Calculated properties

[DFT-PBEsol] wurtzite indium arsenide, (10-10) surface, slab thickness = 14.9 Å: E_surf = 0.47 J m-2; vs experiment: InAs (F-43m): surface energy 0.43 J/m² (single crystal, (110) face, indentation)
[SevenNet-l3i5 (machine-learned potential)] ordered Hf0.6Zr0.4C in Immm, No. 71, (010) surface, slab thickness = 4.6 Å: E_surf = 1.66 J m-2
[PBEsol+D3(BJ)] cubic magnesium germanide, (111) surface, slab thickness = 11.1 Å: E_surf = 1.01 J m-2
[MEAM (force field)] PtCu3 in Pm-3m, No. 221, (111) surface, slab thickness = 8.5 Å: E_surf = 1.37 J m-2
[PET-OMat-S (machine-learned potential)] CrWSi4 in Cmmm, No. 65, (100) surface, slab thickness = 9.0 Å: E_surf = 1.90 J m-2
[PET-OMat-S (machine-learned potential)] Nb2CN in C2/m, (010) surface, 4.7 Å film: E_surf = 2.45 J m-2
[MACE-MPA-0 (machine-learned potential)] NiCoSi4 in C2/m, No. 12, (001) surface, slab thickness = 19.3 Å: E_surf = 1.64 J m-2
[DFT-PBE] Os in P63/mmc, (11-20) surface, 12.4 Å film: E_surf = 4.15 J m-2
[DFT-PBEsol] Sn8CuAu in C222, No. 21, (010) surface, slab thickness = 6.1 Å (remark: doubtful: it includes the strain energy of another functional's geometry): E_surf = 0.45 J m-2
[DFT-PBE] fcc iridium, (110) surface, slab thickness = 6.8 Å: E_surf = 2.90 J m-2
[DFT-PBEsol] Zr2Hf2C3N in R-3m, No. 166, (11-20) surface, slab thickness = 8.2 Å: E_surf = 3.52 J m-2
[DFT (r2SCAN)] ordered In0.6Ga0.4As in Cm, No. 8, (11-20) surface, slab thickness = 4.2 Å: E_surf = 0.47 J m-2
[DFT-PBEsol] Al2NiCo in P4/mmm, No. 123, (110) surface, slab thickness = 8.0 Å: E_surf = 2.05 J m-2
[DFT-PBEsol] ordered Cd0.8Hg0.2Te in I-4, No. 82, (100) surface, slab thickness = 20.5 Å: E_surf = 0.48 J m-2
[DFT-PBE] MgZnSSe in P3m1, (11-20) surface, 4.1 Å film: E_surf = 0.35 J m-2
[rigid-ion Morse (force field)] orthorhombic perovskite strontium zirconate in Pnma, No. 62, (100) surface, slab thickness = 8.7 Å: E_surf = 1.87 J m-2
[DFT-PBE] rock-salt TiN in Fm-3m, (001) surface, 10.6 Å film: E_surf = 1.26 J m-2
[DFT-PBE] MgZn3O4 in Cm, (010) surface, 6.6 Å film: E_surf = 0.99 J m-2
[DFT (r2SCAN)] cobalt distannide in I4/mcm, No. 140, (101) surface, slab thickness = 6.1 Å: E_surf = 0.79 J m-2
[DFT-PBEsol] SnAl3Y2Si in Cm, No. 8, (010) surface, slab thickness = 10.3 Å: E_surf = 1.24 J m-2
[DFT-PBE] cadmium sulfide in P6_3/mmc, No. 194, (11-20) surface, slab thickness = 3.8 Å: E_surf = 0.11 J m-2
[MEAM (force field)] Ni5Pd in P2/m, No. 10, (001) surface, slab thickness = 12.2 Å: E_surf = 1.64 J m-2
[SevenNet-0 (machine-learned potential)] ilmenite-type lithium tantalate, (0001) surface, slab thickness = 9.7 Å: E_surf = 0.27 J m-2
[DFT-PBE] In2BAs3 in P3m1, No. 156, (11-20) surface, slab thickness = 8.1 Å: E_surf = 0.11 J m-2